Calculated properties

Formula & Symmetry & Method & Remark & Formation energy referenced to the Cm phases of In$_{4}$BP$_{5}$ and Al$_{4}$BP$_{5}$ [meV/atom] \\
\hline
In$_{3}$AlBP$_{5}$ & Cm, no. 8 & rSCAN & doubtful: it includes the strain energy of another functional's geometry & 5.561 \\